At the r2SCAN+rVV10 level, the band of the scissor of GeH2 bonded to Ge (mixed with the scissor of GeH2 bonded to two Ge; one mode per cell) at the reacting site after the step Ge2H6(g) → Ge2H5* + H* (at neighbouring atoms of two dimers in one row (bare Si and bare Ge)) on bare Si(001)-2×1 (2.4 nm² surface cell) (remark: the product may have lower forms) shows a harmonic wavenumber of 829 cm-1 and a harmonic wavenumber with D in place of H of 591 cm-1.

At the PBEsol on HSE06 geometries level, P on Si's site next to interstitial F in 4H-SiC in P63mc (4H polytype, charge +1, spin 1/2, on the quasi-cubic site of Si, about C1 symmetry, nucleus: P with 4 C at 1.77 to 1.84 Å, part of the defect, 1.77 Å from the atom with the most spin) (remark: this charge is never the stable one) shows a net spin on the atom (in its Voronoi cell) of 0.015 electrons.

According to harmonic transition-state theory on RPBE//rev-vdW-DF2, CH₃OH* → CH₂OH* + H* on Ru(0001) precovered with 1.3 dmpd nm⁻² (1.59 nm² cell, dmpd: 2,4-dimethylpentadienyl) (remark: any barrier to entering the layer is left out) has a log10 of the reaction probability per collision from the gas (300 °C, if the layer doesn't block it) of -11.3.

According to HSE06 on r2SCAN+rVV10 geometries, Tm:HfO₂ in the non-polar Pbcn phase, with Tm on 6.25% of cation sites and compensating V_O on 1.56% of O sites (unstressed, disorder represented by a single Hf₃₀Tm₂O₆₃ quasirandom cell) (remark: not checked against measurements; 4f levels left out) has a calculated band gap (counting any defect levels) of 5.02 eV.

According to r2SCAN on HSE06 geometries, Al on Ga's site next to Mg on Ga's site in wurtzite GaN in P63mc (charge 0, spin 1/2, about C1 symmetry) (remark: may not be the lowest state of this charge; not fully relaxed; the cell is far too small for this state) has a net spin on all the Al atoms of 0.00 electrons, a net spin on all the Ga atoms of -0.05 electrons, a net spin on all the Mg atoms of 0.00 electrons and a net spin on all the N atoms of 1.04 electrons.

According to HSE06 on r2SCAN geometries, an O atom (bonded to 2 In and 2 Zn at 2.02 to 2.23 Å) in amorphous In-Zn oxide (In:Zn = 1:5) (defect-free, quenched sample 4) (remark: such values missed their lab check; a learned potential made the glass) has a quadrupole coupling C_Q of ¹⁷O of 2.47 MHz.

According to PBEsol, Zn_3 on O-terminated TiN(111), O filling every site of the next N layer (prior to any reaction with the substrate) (remark: the same calculation in r2SCAN+rVV10 missed its lab check; the heaped form may be barely stable, or a saddle; an idealized termination; the flat form isn't level) has an energy of the heaped or upright form less the flat-lying form of 0.90 eV.

According to LAK + Landauer transport, Zn at the Σ13(431)[1̄11] symmetric tilt GB in bcc Mo (substitutional (Mo replaced), solute loading 3.95 atoms per nm²) (remark: the same calculation in r2SCAN missed its lab check on pure metals' clean boundaries; may not be converged) has a specific resistance added to the clean boundary's of 0.147 fΩ m², a specific resistance of 1.01 fΩ m², a mean electron reflection probability of 53.4 % and a Landauer conductance per area of 0.5293 ×10¹⁵ S/m².

At the r²SCAN level, a Si dangling bond (backed by three O) with added Cl near the interface of SiO2 on Si0.5Ge0.5(001) strained to Si (3.2 Å into the amorphous SiO2 from interface 2) (remark: one site in one model; the site was built around H, so may be tight; a lower structure may be missing; not checked against measurements) shows a passivation reaction energy (negative if exothermic) exchanging atoms with Cl2 molecules (Fermi level at mid-gap of Si0.5Ge0.5) of -3.71 eV and a passivation reaction energy (negative if exothermic) from HCl, releasing 1/2 H2 (Fermi level at mid-gap of Si0.5Ge0.5) of -2.74 eV.

At the PBEsol ΔSCF on r2SCAN+rVV10 geometries level, a surface Si atom (bonded to 3 Si and 4 Ti, and to O of the adsorbate; level with the adsorbate-free surface's top heavy atom) beside intact adsorbed SO2 on bare (001) surface of C54-TiSi₂ (at a coverage of 0.64/nm²) (remark: its lab check passed, but had no case like this; the thin slab distorts; the surface is metastable, as it has a lower form; at best metastable, as a reacted form is lower) shows a core-level Si 2p3/2 binding energy (from the Fermi level, calibrated to one measured line) of 99.91 eV and a core-level Si 2p3/2 binding-energy shift (relative to the substrate's own line) of 0.75 eV.

At the HSE06 on r2SCAN geometries level, an In atom (bonded to 6 O; 3.86 Å from the defect) at an O vacancy holding one H (charge -1; as H on metal; the missing O was bonded to 2 In and 2 Ga; nearest metals In at 1.9 Å, Ga at 1.9 Å, Ga at 2.1 Å, In at 2.6 Å and Ga at 3.5 Å) in amorphous In-Ga-O with In:Ga = 2:1 (remark: such values missed their lab check, which had only other elements; a learned potential made the glass; metals trap two of the electrons, and in HSE06 such forms are almost never as stable as charge +1) shows a quadrupole coupling C_Q of ¹¹⁵In of 176 MHz.

According to RPBE on rescaled r2SCAN geometries, oxygen trapped by the niobium vacancy in NbC in Fm3̄m (remark: not checked against measurements) has a log10 of the vacancies per host atom needed to trap half of the O (100 °C) of -51.1, a log10 of the vacancies per host atom needed to trap half of the O (400 °C) of -28.4 and a log10 of the vacancies per host atom needed to trap half of the O (800 °C) of -17.9.

According to RPBE on r2SCAN geometries, vanadium diffusing by the vacancy mechanism in NiAl in Pm3̄m (substitutional on the Ni site, paired with V_Ni) (remark: not checked against measurements; an upper bound; activation energies built on it missed their lab check) has a migration barrier (in all three dimensions) of 2.49 eV and a top of the highest hop in which the guest moves (above the lowest guest-vacancy pair) of 2.13 eV.

According to PBEsol, perovskite BaZrO₃:Ga,Nb (1 Ga_Zr + 1 Nb_Zr per 8 f.u.) (most stable configuration found, cell and ions fully relaxed, C2/m symmetry) (remark: not checked against measurements) has a lowest zone-center optical phonon (40-atom cell, no LO-TO splitting) of 42 cm-1 and a highest zone-center optical phonon (40-atom cell, no LO-TO splitting) of 805 cm-1.

At the harmonic transition-state theory on rev-vdW-DF2 level, the reaction Ir(EtCp)(chd)* → Ir(chd)* + (EtCp)* on Ir(211) precovered with 5.5 H per nm² (1.82 nm² cell, chd: 1,3-cyclohexadiene) (remark: this method missed its lab check on clean surfaces' barriers; may be too fast, as any rise to the separated fragments isn't counted) shows a log10 of the reaction probability per collision from the gas (300 °C, if the layer doesn't block it) of 0.0.

At the r²SCAN level, Be-doped 4H-SiC (P6₃mc, 1.56% of C sites substituted, 7.6×10²⁰ cm⁻³) (dopants: neutral and periodic, site: quasi-cubic, neighbors: 4 Si, lattice: undoped r2SCAN, site symmetry: 3m, SOC: off) (remark: not checked against measurements; another form is close in energy, and other methods may prefer it; the valence band edge is ill-defined) shows a calculated mean energy of the minority-spin Be p level in the gap (above the valence band edge) of 0.77 eV, a calculated bottom of the minority-spin Be p level in the gap (above the valence band edge) of 0.66 eV, a calculated top of the minority-spin Be p level in the gap (above the valence band edge) of 0.87 eV, a filling of the minority-spin Be p level in the gap of 100 % and a share on Be of the minority-spin Be p level in the gap of 28 %.